{"formula": "orthorhombic titanium silver nitride Ti₂AgN", "sg": "Cmcm", "xc": "DFT-r2SCAN", "shortest Ti–N distance [Å]": 2.04, "shortest Ag–Ag distance [Å]": 2.66}
{"formula": "tetragonal intermetallic Hf₄Ir₅Zn", "sg": "P4/mmm", "xc": "DFT-r2SCAN", "plasma frequency ωp [eV]": 5.11, "rms band velocity at the Fermi level [×10⁵ m/s]": 5.68, "λ × ρ0 [×10⁻¹⁶ Ω m²]": 11.1, "minimum plasma frequency [eV]": 1.18, "maximum plasma frequency [eV]": 6.21, "resistivity × MFP along the best axis [×10⁻¹⁶ Ω m²]": 7.59}
{"formula": "orthorhombic potassium calcium bromide", "sg": "Pnma", "xc": "r2SCAN + spin-orbit coupling", "Eg (r2SCAN+SOC) [eV]": 5.36}
{"formula": "BaCaGe2", "sg": "Pnma", "xc": "DFT-r2SCAN", "E_form [eV per atom]": -0.69}
{"formula": "rhombohedral intermetallic Au₂SnBi", "sg": "R3m", "xc": "r2SCAN+rVV10", "ε′(633 nm)": -26, "ε″(633 nm)": 27}
{"formula": "monoclinic Ag₂CdSnSeS₃", "sg": "Cm", "xc": "r2SCAN+rVV10", "hydrostatic pressure coefficient of the energy gap [meV/GPa]": 26.1, "calculated volumetric deformation potential of the energy gap [eV]": -1.49, "calculated derivative of the smallest direct gap with respect to ln V [eV]": -1.49, "incompressibility K [GPa]": 57.1}
{"formula": "Na2ScInS4", "sg": "P2/m", "xc": "DFT-r2SCAN", "hole eff. mass (b direction) [m_0]": 0.40, "effective mass of holes at 6° to the a-axis [m_0]": 3.4, "mh* (6° from c*) [m_0]": 5.7}
{"formula": "monoclinic barium iron tungsten oxide Ba₅Fe₃W₂O₁₅", "sg": "C2/m", "xc": "r2SCAN+U", "per-atom electron population of the occupied O(2p) states": 5.1, "occupied O 2p band center relative to the valence band maximum [eV]": -3.66}
{"formula": "Ti2Ni2In", "sg": "P4/mbm", "xc": "DFT-r2SCAN", "ε′(633 nm)": -2.5, "ε″(633 nm)": 29}
{"formula": "trigonal calcium tin selenide CaSn₂Se₃", "sg": "P-3m1", "xc": "r2SCAN+rVV10", "shear modulus G [GPa]": 31.7, "Young's modulus [GPa]": 79.7, "Poisson ratio (ν)": 0.26, "density ρ [g/cm^3]": 5.29, "incompressibility K [GPa]": 54.8, "elastic anisotropy index Aᵁ": 1.6}
{"formula": "RbBeF3", "sg": "P212121", "xc": "DFT-r2SCAN", "electron mass parallel to the c-axis [m_0]": 0.54, "electron effective mass along b [m_0]": 0.59, "electron effective mass along a [m_0]": 0.60}
{"formula": "orthorhombic intermetallic Ag₂Au₄Ga", "sg": "Cmmm", "xc": "DFT-r2SCAN", "atomic volume [Å^3/atom]": 18.3}
{"formula": "Na3SrB5O10", "sg": "P-1", "xc": "DFT-r2SCAN", "shear modulus G [GPa]": 22.9, "Young's modulus [GPa]": 60.4, "Poisson ratio (ν)": 0.32, "density ρ [g/cm^3]": 2.78, "incompressibility K [GPa]": 52.2, "elastic anisotropy index Aᵁ": 2.3}
{"formula": "monoclinic strontium chromium fluoride SrCrF₅", "sg": "P2₁/c", "xc": "DFT-HSE06", "calculated band gap [eV]": 5.14}
{"formula": "orthorhombic intermetallic Sc₂MgPd₂", "sg": "Immm", "xc": "DFT-r2SCAN", "abs. cross section per particle volume (small sphere in water, 400–700 nm) [μm²/μm³]": 23, "abs. cross section per particle volume (small sphere in water, 700–1350 nm) [μm²/μm³]": 6.5}
{"formula": "FrMg4P3", "sg": "P4/mmm", "xc": "r2SCAN+rVV10", "calculated band gap [eV]": 1.66}
{"formula": "tetragonal intermetallic Zr₂TaPd₉", "sg": "P4/mmm", "xc": "DFT-r2SCAN", "atomic volume [Å^3/atom]": 15.8}
{"formula": "monoclinic Cu₂CdGeSe₂S₂", "sg": "C2", "xc": "DFT-r2SCAN", "electron effective mass m* along a direction tilted 12° from the reciprocal axis a* [m_0]": 0.094, "electron effective mass along b [m_0]": 0.11, "me* at 12° from c [m_0]": 0.12}
{"formula": "monoclinic potassium holmium bismuth sulfide K₂HoBiS₄", "sg": "P2/m", "xc": "r2SCAN+rVV10", "me* (DOS) [m_0]": 0.66, "Nc at 300 K [cm⁻³]": 1.4e+19, "energy distance from the lowest conduction band to the next [eV]": 0.37, "hole effective mass [m_0]": 1.1, "mdh* [m_0]": 2.1, "VB effective density of states at 300 K [cm⁻³]": 7.6e+19}
{"formula": "rhombohedral Cu₆AlO₈Cl", "sg": "R-3m", "xc": "DFT-r2SCAN", "plasma frequency ωp [eV]": 0.76, "rms band velocity at the Fermi level [×10⁵ m/s]": 1.68, "λ × ρ0 [×10⁻¹⁶ Ω m²]": 154, "minimum plasma frequency [eV]": 0.63, "maximum plasma frequency [eV]": 0.82, "resistivity × MFP along the best axis [×10⁻¹⁶ Ω m²]": 137}
{"formula": "orthorhombic intermetallic Sc₆Au₅In", "sg": "Immm", "xc": "DFT-r2SCAN", "imaginary dielectric function ε2 (interband only) at 0.5 eV": 74, "imaginary dielectric function ε2 (interband only) at 0.75 eV": 28, "imaginary dielectric function ε2 (interband only) at 1 eV": 14, "imaginary dielectric function ε2 (interband only) at 1.25 eV": 9.9, "imaginary dielectric function ε2 (interband only) at 1.5 eV": 9.4, "imaginary dielectric function ε2 (interband only) at 2 eV": 8.8}
{"formula": "KTi2Cl6", "sg": "C2/m", "xc": "r2SCAN+U+rVV10", "magnitude of the Ti quadrupole coupling constant [MHz]": 31.5, "highest Ti NQR frequency [MHz]": 6.36}
{"formula": "Sr2ZnSnN", "sg": "P21/m", "xc": "r2SCAN+rVV10", "mean atoms-in-molecules (AIM) basin volume for Sr [Å³]": 20.2, "mean atoms-in-molecules (AIM) basin volume for Zn [Å³]": 20.9, "mean atoms-in-molecules (AIM) basin volume for Sn [Å³]": 45.3, "mean atoms-in-molecules (AIM) basin volume for N [Å³]": 19.1}
{"formula": "tetragonal lanthanum cobalt aluminum silicide LaCoAl₄Si₂", "sg": "P4/mmm", "xc": "DFT-r2SCAN", "ρλ along the worst axis [×10⁻¹⁶ Ω m²]": 33.8}
{"formula": "Sr2LaRh4Sn3", "sg": "P-4m2", "xc": "DFT-r2SCAN", "magnitude of the La quadrupole coupling constant [MHz]": 122, "highest La NQR frequency [MHz]": 26.1}
{"formula": "cubic intermetallic ScRhCuIn", "sg": "F-43m", "xc": "DFT-r2SCAN", "imaginary dielectric function ε2 (interband only) at 0.5 eV": 69, "imaginary dielectric function ε2 (interband only) at 0.75 eV": 30, "imaginary dielectric function ε2 (interband only) at 1 eV": 11, "imaginary dielectric function ε2 (interband only) at 1.25 eV": 12, "imaginary dielectric function ε2 (interband only) at 1.5 eV": 19, "imaginary dielectric function ε2 (interband only) at 2 eV": 9.9}
{"formula": "cubic Ac₂SeO₆", "sg": "Fm-3m", "xc": "DFT-r2SCAN", "mean atoms-in-molecules (AIM) basin volume for Ac [Å³]": 20.0, "mean atoms-in-molecules (AIM) basin volume for Se [Å³]": 6.0, "mean atoms-in-molecules (AIM) basin volume for O [Å³]": 12.5}
{"formula": "monoclinic ordered VI₁.₅Br₀.₅", "sg": "C2/m", "xc": "r2SCAN+U+rVV10", "mean atoms-in-molecules (AIM) basin volume for V [Å³]": 13.0, "mean atoms-in-molecules (AIM) basin volume for I [Å³]": 41.8, "mean atoms-in-molecules (AIM) basin volume for Br [Å³]": 35.4}
{"formula": "orthorhombic hafnium niobium boride HfNbB₃", "sg": "Cmcm", "xc": "DFT-r2SCAN", "average QTAIM charge of Hf [e]": 1.72, "average QTAIM charge of Nb [e]": 1.07, "average QTAIM charge of B [e]": -0.93}
{"formula": "hexagonal intermetallic Zr₃Pd₂PtAl₃", "sg": "P-62m", "xc": "DFT-r2SCAN", "average interband dielectric loss factor ε″ over the 800–2500 nm band": 29}
{"formula": "BaCu2Bi2", "sg": "P4/nmm", "xc": "r2SCAN+rVV10", "imaginary dielectric function ε2 (interband only) at 0.5 eV": 50, "imaginary dielectric function ε2 (interband only) at 0.75 eV": 27, "imaginary dielectric function ε2 (interband only) at 1 eV": 15, "imaginary dielectric function ε2 (interband only) at 1.25 eV": 7.9, "imaginary dielectric function ε2 (interband only) at 1.5 eV": 5.7, "imaginary dielectric function ε2 (interband only) at 2 eV": 16}
{"formula": "Sc2NiOs3", "sg": "R-3m", "xc": "DFT-r2SCAN", "CIELAB lightness L*": 84, "colour parameter a*": -1, "yellowness (b*)": 2, "chroma (C*ab)": 2}